Computed values

- Sb4Te3 (R-3m), (11-20) surface, 6.5 Å film: r2SCAN meta-GGA surface energy 0.38 J/m²
- (11-20)-oriented PdRh surface (P3m1, No. 156), 9.5 Å thick film: r2SCAN meta-GGA surface energy 2.12 J/m²
- (110)-oriented Sc3BC3 surface (P4/mmm, No. 123), 4.7 Å thick film: SevenNet-l3i5 (machine-learned potential) surface energy 1.09 J/m²
- K2MgH4Cr2O10 (P-1, No. 2): HSE06 hybrid DFT lattice constant a 5.682 Å, lattice constant b 6.471 Å, lattice constant c 7.631 Å
- CdK2GeSe2S2 (C2, No. 5): r2SCAN meta-GGA energy of mixing from K2CdGeSe4 and K2CdGeS4 in the I-42m structure 4.972 meV/atom
- Ga3PtSc2YGe2 (Amm2, No. 38), neutral H interstitial (H_i), 36-site supercell, all Δμ = 0 relative to the elemental phases: r2SCAN meta-GGA formation energy 0.44 eV
- SnNi2Nb (Fm-3m, No. 225), neutral Nb vacancy (VNb), 32-site supercell, all Δμ = 0 relative to the elemental phases: HSE06 hybrid DFT (remark: doubtful: it includes the strain energy of another functional's geometry) formation energy 0.66 eV
- (100)-oriented Cu2SiS3 surface (Cmc2_1, No. 36), 5.4 Å thick film: HSEsol theoretical band gap 2.70 eV [measured: bulk Cu2SiS3 (phase not stated): band gap 2.56 eV]
- ZnLa3N (R-3c, No. 167), F substitutional on N (FN), sublattice concentration 1/6: SevenNet-l3i5 (machine-learned potential) substitution energy -2.73 eV
- Ga4InAgTe8 (C2, No. 5), As substitutional on Te (AsTe) (site 1 of 4), 6.25% As doping: DFT (PBEsol) theoretical widest gap near the Fermi level 0.319 eV, theoretical gap between filled and empty levels 0.000 eV
- (10-10)-oriented Bi2AsTe surface (R-3m, No. 166), 3.9 Å thick film: DFT-LDA (remark: doubtful) density of states within about 0.2 eV of the Fermi level 0.519 states/eV per atom
- InGa2AlS6 (C2/c), (001) surface, 12.4 Å film: SCAN+rVV10 electron affinity 4.72 eV
- SnBePAs (Cc, No. 9): DFT-LDA theoretical widest gap near the Fermi level 0.695 eV, theoretical gap between filled and empty levels 0.695 eV
- SnFrTe3 (P-1, No. 2): DFT (PBEsol) (remark: doubtful: it relaxed to a cell whose proportions differ from the given one's by over 8%) lowest optical phonon at the zone centre (negative if imaginary) 26.21 cm⁻¹
- Ba4LaRu3O12 (R-3m), Mo substituting for Ru (site 1 of 2), 1 in 6: r²SCAN+rVV10 (remark: not the ground state) density of states within about 0.4 eV of the Fermi level 0.314 states/eV per atom, spin polarisation near the Fermi level -69.22 %, net spin moment of the cell 8.006 μB, largest spin moment on one atom 1.149 μB
- NbFe4Pd (F-43m): PBEsol+DMFT largest lasting moment of a d shell in the paramagnet 1.414 μB, largest instantaneous moment of a d shell 2.209 μB